With TASK, we obtain for Zr substituting for Ti (site 4 of 4) in Hf3Ti4N7 in I4mm (25% Zr) a density of states within about 0.4 eV of the Fermi level of 0.343 states/eV per atom. Calculations on fluorine-site oxygen in ordered Sr0.5Ca0.5F in R-3m (6.25% O) with DFT-r2SCAN yield a lattice constant a of 4.107 Å, a lattice constant c of 18.89 Å, a mean distance from the doped site to its 4 nearest neighbours of 2.353 Å and a change in volume per atom of -0.123 %. With DFT-r2SCAN, we obtain for nitrogen-site carbon in Al3Zr5N in P6_3/mcm (1 in 4) a lattice constant a of 8.244 Å, a lattice constant c of 5.646 Å, a mean distance from the doped site to its 6 nearest neighbours of 2.328 Å and a change in volume per atom of 0.490 %. Calculations on the (100) facet of AgPd2Ti2 in P4/mbm (3.7 Å film) with HISS yield a work function of 3.96 eV. Calculations on a (010)-oriented slab of Zn3ZrSc (about 13 Å thick (on the ordered crystal's own axes), with Mg for the outermost Sc) with DFT-HSE06 yield a density of states within about 0.2 eV of the Fermi level of 0.488 states/eV per atom. With DFT-r2SCAN, we obtain for the (100) facet of Rh2TiSi in I4/mmm (3.9 Å film) a mean distance to the nearest neighbour of 2.441 Å, a distance between the film's outermost nuclei of 2.129 Å and a shortest distance between two atoms of 2.441 Å. With DFT-PBEsol, we obtain for the (110) facet of RhKCs2F6 in Fm-3m (6.4 Å film) an ionization energy of 4.22 eV. With SevenNet-0 (machine-learned potential), we obtain for neutral fluorine at an interstitial site in Ba2KO6I in R-3 (30-atom cell, from the pure elements) (remark: doubtful) a formation energy of -0.70 eV. With DFT-r2SCAN, we obtain for Cu6Ba3Si2Ge in C2/m a density of 5.937 g/cm³, a mean distance to the nearest neighbour of 2.616 Å, a lattice constant a of 7.260 Å, a lattice constant b of 12.57 Å, a lattice constant c of 6.151 Å and a β of the conventional cell of 113.2 °. With DFT (LDA), we obtain for titanium-site niobium in AgNi2Ti2 in P4/mbm (1 in 12) (remark: doubtful: it includes the strain energy of another functional's geometry) a substitution energy of 0.65 eV. Calculations on a neutral Cu interstitial in TiGaF6 in R-3 (32-atom cell, from the pure elements) with DFT-r2SCAN (remark: doubtful: the reference from which the result counts may be unsound) yield a formation energy of 3.14 eV. With DFT-r2SCAN, we obtain for oxygen-site bromine (2-fold site) in palmierite-type Nb2Ba3O8 (1 in 16) a net spin moment of the cell of 1 μB.